Simulation summary

La₄Te₃ (I-43d)
functional: r²SCAN+rVV10
energy of formation: -1.55 eV/atom

Ba₈Au₂Si (Cm)
functional: r2SCAN
mean Bader basin volume (Ba): 45.5 Å³
mean Bader basin volume (Au): 52.5 Å³
mean Bader basin volume (Si): 51.0 Å³

BaCaTaN₃ (Cmcm)
functional: r2SCAN
quadrupole coupling size (Ca): 1.95 MHz
highest NQR line (Ca): 0.373 MHz
field gradient Vzz (Ta): 16.9 ×10²¹ V/m²
field gradient's asymmetry (Ta): 0.11
quadrupole coupling size (Ta): 1297 MHz
highest NQR line (Ta): 278 MHz

Sr₂GeSi (P2₁/m)
functional: r2SCAN
energy of formation: -0.63 eV/atom

Ag(C₈H₆ON₄S)(PF₆) (Cm)
functional: r2SCAN
r2SCAN gap without the coupling: 1.51 eV

LaPt₄Si (Cmcm)
functional: r2SCAN
nearest neighbours (Pt–Si): 2.35 Å
nearest neighbours (Pt–Pt): 2.75 Å
nearest neighbours (La–Pt): 2.91 Å

NdYbS3 (Cmcm)
functional: r2SCAN
remark: 4f levels left out
calculated band gap: 0.00 eV

C₅H₅NO₃S (P2₁/c)
functional: r²SCAN+rVV10
electron density of states mass: 4.4 m_e
effective density of conduction states at 300 K: 2.3e+20 per cm³
distance to the next conduction band: 0.00 eV
hole mass: 12 m_e
hole density of states mass: 17 m_e
effective density of valence states at 300 K: 1.7e+21 per cm³

SrLaPt₂ (Amm2)
functional: r2SCAN
absorption of a small sphere in water (400 to 700 nm): 13 μm²/μm³
absorption of a small sphere in water (700 to 1350 nm): 8.4 μm²/μm³

La2MnZnC (P4/mmm)
functional: r2SCAN
largest spin moment within a sphere: 2.93 μB

W2O3(PO4)2 (Pnma)
functional: r2SCAN
bulk modulus: 48 GPa

Li₂MnV(P₂O₇)₂ (P1)
functional: HSE06
sizes of the largest moments within atomic spheres (Mn): 3.35 μB
sizes of the largest moments within atomic spheres (V): 1.54 μB